Simulation summary

According to r2SCAN+rVV10, ZnIn2SnSb4 [I-42m] has a magnetic moment per atom of 0.00 μ_B/atom.